SrCuCrAs₂ (1 0 0) in I-4m2, #119, 6.0 Å thin film | DFT-HSE06 | theoretical band gap 0.00 eV
Ti₄RhCo in P4/mmm, #123 | DFT-HSE06 | theoretical band gap 0.00 eV
ordered Hg₀.₅Zn₀.₅O in R-3m, #166 | HSE03 | theoretical band gap 2.00 eV
Zr6FeCo5 in Cmmm, (010) surface, 13.3 Å film | DFT-HSE06 | theoretical band gap 0.00 eV